Calculations on a neutral P vacancy (site 1 of 3) in In3Al2P5 in Imm2 (30-atom cell) with DFT (PBE) (remark: doubtful: the moment doesn't fit the electron count, so bands are partly filled on this k-mesh) yield a total spin magnetic moment of the cell of 0.889 μ_B and a largest local magnetic moment (spin contribution) of 0.218 μ_B.

Calculations on a 2D sheet of arsenic triselenide in P2₁/c (2-layer) with DFT-LDA yield an electron affinity χ of 4.30 eV.

Calculations on Si substituting for Ge (site 1 of 2) in Ni3Zn3Ge2 in Pmm2 (12.5% Si) with DFT-LDA yield a mean density of states in a window of roughly ±0.4 eV centred on E_F of 0.414 states/eV per atom.

With DFT-LDA, we obtain for the (001) surface of W₂Mo in Fmmm (6.7 Å thick film) an E_vac − E_F of 4.88 eV.

With r2SCAN+D3(BJ), we obtain for the (11-20) surface of In₂AlP₂As in P3m1 (4.2 Å thick film) a calculated direct gap E_g,dir of 2.297 eV.

Calculations on the (010) surface of CdHg2Zn2Te5 in Cm (4.4 Å film) with DFT-LDA yield a VBM depth below vacuum of 5.32 eV.

Calculations on a 2D sheet of W₂MoS₆ in Cm (2-layer) with HSE06@PBE (remark: doubtful) yield an electron affinity χ of 3.58 eV.

With r2SCAN meta-GGA, we obtain for Hg₄TiGeSe₈ in C2 an orientationally averaged effective hole mass (harmonic average) of 1.006 m_0 and a ΔH_mix relative to Hg₂GeSe₄ (I-4) and Hg₂TiSe₄ (I-4) of 0.121 meV atom⁻¹.

With revPBE+D3(BJ), we obtain for the (11-20) surface of Zn₂SSe in R3m (5.9 Å thick film) a VBM depth below vacuum of 5.77 eV.

Calculations on Si₅GeN₈ in R-3m with DFT (PBE) yield a ⟨ε_∞⟩ of 5.580.

With DFT (PBEsol), we obtain for a neutral vacancy on the Si sublattice (V(Si)) in GeSi₂C₂Sn in I-4m2 (30 atoms per supercell, pure elements as reference) an E_form of 0.44 eV.

With PET-OMat-S (machine-learned potential), we obtain for an In substitutional on Si (In(Si)) in CaF2-type cobalt disilicide (1-in-16 replacement) a substitution energy E_sub of 1.88 eV.

With DFT (PBEsol), we obtain for a thin (110)-oriented layer of AuIn₂ (roughly 9 Å in thickness, outermost Au sites occupied by Cd) an average nearest-neighbor distance of 2.867 Å, a thickness t measured between outermost atomic centres of 7.476 Å and a distance from a substituted site to the nearest host atom in the film of 2.913 Å.

Calculations on the (11-20) surface of TiMoN₂ in P-6m2 (5.7 Å thick film) with DFT (PBEsol) yield a mean density of states in a window of roughly ±0.2 eV centred on E_F of 0.733 states/eV per atom.

Calculations on the (11-20) surface of moncheite (platinum ditelluride) (4.1 Å thick film) with DFT (PBE) yield a mean density of states in a window of roughly ±0.2 eV centred on E_F of 0.633 states/eV per atom.

With DFT (PBEsol), we obtain for the (0001) surface of ScCd₃ in P6₃/mmc (4.8 Å thick film) a mean density of states in a window of roughly ±0.2 eV centred on E_F of 1.204 states/eV per atom.